DFT results

With DFT-HSE06, we obtain for a sheet of SnPtS2Se2 (+2.4% biaxial strain in its plane) a computed min. direct gap of 1.928 eV.